DFT results

α-cristobalite SiO2(101) with 4.9 single silanols per nm², etch step (*O)3SiF + HF(g) + H2O(g) → (*O)2SiF2 + *OH + H2O(g) (HF breaking the Si-O back bond, with H2O as the proton's relay), 1.63 nm² cell
functional: r2SCAN+rVV10
remark: this method missed its lab check on barriers; a lower path may exist
energy barrier from the adsorbed state: 1.26 eV
transition-state energy vs. reactants at infinite separation: -0.07 eV
reverse barrier from the adsorbed products: 0.40 eV

silicon (111) surface with one Si–H bond per top-layer atom, reaction Si-H* + BCl3 → Si-BCl2* + HCl (ligand exchange on a hydrogen-ended surface), lateral cell size 1.15 nm²
functional: HSE06-D3(BJ)//r2SCAN+rVV10
remark: not checked against measurements
reaction barrier with respect to the adsorbed initial state: 1.57 eV
relative energy of the TS (separated reactants = 0): 1.23 eV
reverse barrier from the adsorbed products: 0.94 eV
overall activation energy (maximum energy increase from any state to any later state, including desorption): 1.57 eV

amorphous Si3N4 with 4.3 NH2 and 4.3 NH per nm², reaction [C2H3O2]* + Hf(MeCp)2Me2 → Me* + [C2H3O2]Hf(MeCp)2Me (Hf(MeCp)2Me2 = dimethylbis(methylcyclopentadienyl)hafnium) at a full inhibitor layer of acetic acid (bound by AcOH + NH2* → C2H3O2* + NH3; 4.3 per nm²), less one molecule per cell,, 1.16 nm² cell
functional: r2SCAN+rVV10
remark: not checked against measurements; crowded by its periodic images; from a constrained structure, not a true saddle; its edge-sharing tetrahedra may be unusually reactive; one patch of a glass that a learned potential made; the slab has a lower form
reaction barrier from the adsorbed state: 1.75 eV